Computed values

| Crystal | Space group | Case | Method | Remark | Result |
|---|---|---|---|---|---|
| monoclinic HfO2 | P21/c | Ir interstitial, N↑ − N↓ equivalent to 0 μB at q = +1 and 1 μB at q = 0 | DD-r2SCAN | one charge is never the lowest (negative U); the host also self-traps holes; such values missed their lab check | emission width at 0 K (hole capture at charge 0) 0.54 eV |
| beta-Si3N4 | P63/m | Au on Si's site, net spin 2 μB at charge +1 and 1 μB at charge 0 | HISS | the spin is unsure; such values missed their lab check | emission width at 0 K (electron capture at charge +1) 0.59 eV |
| diamond cubic Si | Fd-3m | Mg on Si's site, net spin 2 μB at charge 0 and 1 μB at charge -1 | r2SCAN meta-GGA | the spin is unsure; such values missed their lab check | emission width at 0 K (hole capture at charge -1) 0.08 eV |
| wurtzite GaN | P63mc | N interstitial, N↑ − N↓ equivalent to 2 μB at q = +1 and 1 μB at q = 0 | DD-r2SCAN | such values missed their lab check | emission width at 0 K (electron capture at charge +1) 0.41 eV; emission width at 0 K (hole capture at charge 0) 0.50 eV |
| 4H-SiC | P63mc | Ni-for-Si substitution, at a hexagonal (h) Si lattice site, total spin moment 1 μB in the +1 charge state and 2 μB in the 0 charge state | DD-r2SCAN | such values missed their lab check | emission width at 0 K (electron capture at charge +1) 0.36 eV |
| sapphire (Al2O3) | - | Ru-for-Al substitution, N↑ − N↓ equivalent to 3 μB at q = +2 and 2 μB at q = +1 | DD-r2SCAN | such values missed their lab check | emission width at 0 K (electron capture at charge +2) 0.73 eV; emission width at 0 K (hole capture at charge +1) 0.72 eV |
| beta-Ga2O3 | C2/m | C on O's site, on the O site with 3 Ga neighbours at a mean 1.91 Å, net spin 0 μB at charge +4 and 1 μB at charge +3, in a metastable form at charge +4 | HISS | it has rearranged away from the named sites; one charge is never the lowest (negative U); an unsure charge correction; such values missed their lab check | emission width at 0 K (electron capture at charge +4) 0.57 eV |
| ZnGaInO4 | P2/m | Zn on the Ga site, ordered-cation model, N↑ − N↓ equivalent to 1 μB at q = 0 and 0 μB at q = -1 | DD-r2SCAN | such values missed their lab check | emission width at 0 K (electron capture at charge 0) 0.52 eV |
| zinc-blende SiGe | - | B interstitial, ordered-alloy cell, spin magnetization 1 μB with defect charge 0 and 0 μB with defect charge -1, defect charge -1 taken in a metastable atomic arrangement | r2SCAN meta-GGA | one charge is never the lowest (negative U); a lower electronic state was found; such values missed their lab check | emission width at 0 K (hole capture at charge -1) 0.11 eV |